* In3 Ta5 in Cmmm: DFT-HSE06 (remark: without LO-TO splitting) highest-frequency Γ mode without LO–TO splitting 197 cm^-1
* Ca1 Cu4 Pd1 in F-43m: PET-OMAD-S (machine-learned potential) (remark: without LO-TO splitting) highest-frequency Γ mode without LO–TO splitting 294 cm^-1
* SnGeSeTe in R3m, at 1.5 GPa: DFT-r2SCAN (remark: without LO-TO splitting) highest-frequency Γ mode without LO–TO splitting 178 cm^-1
* Mo1 Rh1 in P4/mmm: DFT-HSE06 (remark: without LO-TO splitting) highest-frequency Γ mode without LO–TO splitting 195 cm^-1